First-principles data

At the hybrid DFT (HSE06) level, the (Ti(Si)–C(i)) defect complex in 4H-carborundum (space group P63mc) (4H polytype, charge -1, spin 1/2, on the quasi-cubic site of Si, about Cs symmetry, nucleus: Si with 4 C at 1.85 to 1.90 Å, 2.89 Å from the atom with the most spin, mean of 2 alike) (remark: the isotropic part lacks core polarization) shows a Si-29 contact hyperfine constant of -21.1 MHz and an axial spin-dipolar term b of the ²⁹Si A-tensor (A∥ = a_iso + 2b) of -0.70 MHz.